individual Pd adatom at the Rh(111) B-step with triangular microfacets by transition-state theory on PBEsol (remark: the same calculation in r2SCAN+rVV10 missed its lab check on barriers) -> Γ$_{hop}$ per path for step descent at 25 °C 58 s⁻¹, Γ$_{hop}$ per path for step descent at 100 °C 7200 s⁻¹, Γ$_{hop}$ per path for step descent at 250 °C 1.7e+06 s⁻¹, Γ$_{hop}$ per path for step descent at 400 °C 3.7e+07 s⁻¹
one Mg adatom at the A step of Ir(111), the step with a square microfacet by transition-state theory on RPBE with r²SCAN+rVV10's prefactor (remark: the same calculation in r2SCAN+rVV10 missed its lab check on barriers; only a scale, as the barrier is under 3 kT) -> Γ$_{hop}$ per path for step descent at 400 °C 2e+11 s⁻¹
single Nb adatom at a densely packed step edge of W(110) by transition-state theory on r²SCAN+rVV10 (remark: this method missed its lab check on barriers; the slab's magnetism may be an artefact) -> Γ$_{hop}$ per path for step descent at 25 °C 1.2e-21 s⁻¹, Γ$_{hop}$ per path for step descent at 100 °C 6e-15 s⁻¹, Γ$_{hop}$ per path for step descent at 250 °C 2.7e-07 s⁻¹, Γ$_{hop}$ per path for step descent at 400 °C 0.0047 s⁻¹